Simulation summary

Task: estimate the PBEsol ΔSCF on r2SCAN+rVV10 geometries result for a surface Hf atom (bonded to 6 O, and to 2 F of the adsorbate; 1.3 Å below the adsorbate-free surface's top heavy atom) beside reacted XeF2 (split into Xe (with no bond to the surface) and 2 × F (on Hf)) on monoclinic HfO2(001) hydroxylated to 7.6 bridged OH groups/nm² (coverage 0.95 per nm²) (remark: its lab check passed, but had no case like this; other products may be lower; less sure for a transition metal in a compound).
Answer: Hf 4f7/2 core-level shift with respect to the substrate line 0.44 eV